Simulation summary

AlN, nearest-neighbor H_i–Ca_Al pair, charge +1, C1 symmetry, atom: the defect's H, with 1 N as neighbours by r²SCAN -> H...N separation to the closest acceptor toward which the N-H bond is directed 2.11 Å, R(N···N) to the nearest acceptor faced by the N–H group 2.8 Å, donor–hydrogen–acceptor angle for N–H and the nearest acceptor it faces (N) 123 degrees